Computed values

Q: What does r2SCAN give for MgAg7Zn2Sb2 (space group Cmmm)?
A: The mean Bader basin volume (Mg) is 6.2 Å³, the mean Bader basin volume (Ag) is 20.1 Å³, the mean Bader basin volume (Zn) is 14.8 Å³ and the mean Bader basin volume (Sb) is 24.9 Å³.

Task: estimate the r2SCAN result for BaAlSi5O2N7 (space group P1).
Answer: mean Bader basin volume (Ba) 26.8 Å³, mean Bader basin volume (Al) 3.6 Å³, mean Bader basin volume (Si) 3.1 Å³, mean Bader basin volume (O) 15.8 Å³ and mean Bader basin volume (N) 16.9 Å³

Task: estimate the r2SCAN result for CaMg9Rh2 (space group I41/amd).
Answer: mean Bader basin volume (Ca) 17.8 Å³, mean Bader basin volume (Mg) 12.7 Å³ and mean Bader basin volume (Rh) 61.1 Å³

Q: What does r2SCAN give for Y3Rh7P2 (space group Cmmm)?
A: The mean Bader basin volume (Y) is 13.9 Å³, the mean Bader basin volume (Rh) is 18.9 Å³ and the mean Bader basin volume (P) is 13.7 Å³.

Task: estimate the r2SCAN result for BaMg5Si3 (space group Cmcm).
Answer: mean Bader basin volume (Ba) 30.1 Å³, mean Bader basin volume (Mg) 7.2 Å³ and mean Bader basin volume (Si) 47.3 Å³

Q: What does r2SCAN give for Rb2BaZn3F12 (space group R-3m)?
A: The mean Bader basin volume (Rb) is 27.2 Å³, the mean Bader basin volume (Ba) is 22.2 Å³, the mean Bader basin volume (Zn) is 7.6 Å³ and the mean Bader basin volume (F) is 14.9 Å³.

Q: What does r2SCAN give for FeRh4Zn2Sn (space group P4/mmm)?
A: The mean Bader basin volume (Fe) is 10.4 Å³, the mean Bader basin volume (Rh) is 16.6 Å³, the mean Bader basin volume (Zn) is 10.7 Å³ and the mean Bader basin volume (Sn) is 14.2 Å³.

Q: What does r2SCAN give for Zn2(BO3)Cl (space group R-3c)?
A: The mean Bader basin volume (Zn) is 11.3 Å³, the mean Bader basin volume (B) is 1.7 Å³, the mean Bader basin volume (O) is 16.5 Å³ and the mean Bader basin volume (Cl) is 35.0 Å³.